| crystal | space group | theory | result |
|---|---|---|---|
| Sc2Zn2AsSbO2 | P4mm, #99 | PET-MAD-S 1.6 (machine-learned potential) | shear modulus (Hill average) 22.56 GPa; Young's modulus (Hill average) 61.75 GPa; elastic constant C11 148.6 GPa; elastic constant C12 62.39 GPa; elastic constant C13 41.44 GPa; elastic constant C33 123.8 GPa |
| B2CS | I-42d, #122 | PET-OMat-S (machine-learned potential) | shear modulus (Hill average) 210.7 GPa; Young's modulus (Hill average) 477.2 GPa; elastic constant C11 461.0 GPa; elastic constant C12 81.79 GPa; elastic constant C13 91.55 GPa; elastic constant C33 498.6 GPa |
| Mg3NSb | Pm-3m, #221 | DFT-r2SCAN | shear modulus (Hill average) 69.04 GPa; Young's modulus (Hill average) 164.2 GPa; elastic constant C11 161.2 GPa; elastic constant C12 51.29 GPa; elastic constant C44 80.40 GPa |
| RbGaPH | P6_3mc, #186 | DFT-PBEsol | shear modulus (Hill average) 26.79 GPa; Young's modulus (Hill average) 65.69 GPa; elastic constant C11 89.16 GPa; elastic constant C12 32.15 GPa; elastic constant C13 19.43 GPa |